Simulation summary

compound; symmetry; functional; result
C12H8O14Sr2; P-1, no. 2; r2SCAN+rVV10; "elastic constant (C24) 0.8 GPa; elastic constant (C25) -0.9 GPa; elastic constant (C26) -6.2 GPa; elastic constant (C34) 4.0 GPa; elastic constant (C35) 8.2 GPa; elastic constant (C36) -11.5 GPa"
YCu3Ga2; Cmmm; r2SCAN; "elastic constant (C11) 196 GPa; elastic constant (C12) 75.6 GPa; elastic constant (C13) 61.2 GPa; elastic constant (C22) 188 GPa; elastic constant (C23) 78.8 GPa; elastic constant (C33) 230 GPa"
Hf2ON2; P1, no. 1; r2SCAN; "elastic constant (C24) -1.4 GPa; elastic constant (C25) -0.1 GPa; elastic constant (C26) -6.9 GPa; elastic constant (C34) 1.4 GPa; elastic constant (C35) 1.9 GPa; elastic constant (C36) 8.1 GPa"
Hf3Pt4Sb4; I-42m, no. 121; r2SCAN; "elastic constant (C11) 185 GPa; elastic constant (C12) 100 GPa; elastic constant (C13) 98.7 GPa; elastic constant (C33) 183 GPa; elastic constant (C44) 59.9 GPa; elastic constant (C66) 67.7 GPa"
C13H7CdNO5; P-1, no. 2; r2SCAN+rVV10; "elastic constant (C11) 51.6 GPa; elastic constant (C12) 33.2 GPa; elastic constant (C13) 30.6 GPa; elastic constant (C22) 45.1 GPa; elastic constant (C23) 36.0 GPa; elastic constant (C33) 44.5 GPa"
Ba2In2Sn2As; C2/m, no. 12; r2SCAN; "elastic constant (C44) 16.8 GPa; elastic constant (C55) 17.7 GPa; elastic constant (C66) 6.6 GPa; elastic constant (C15) 17.5 GPa; elastic constant (C25) -1.9 GPa; elastic constant (C35) 0.2 GPa"
Nb5W4Mn; P4/mmm, no. 123; r2SCAN; "elastic constant (C11) 335 GPa; elastic constant (C12) 131 GPa; elastic constant (C13) 136 GPa; elastic constant (C33) 334 GPa; elastic constant (C44) 50.5 GPa; elastic constant (C66) 58.0 GPa"
LaCoIr; C2/m, no. 12; r2SCAN; "elastic constant (C44) 34.8 GPa; elastic constant (C55) 47.1 GPa; elastic constant (C66) 35.3 GPa; elastic constant (C15) -10.6 GPa; elastic constant (C25) 11.7 GPa; elastic constant (C35) -10.4 GPa"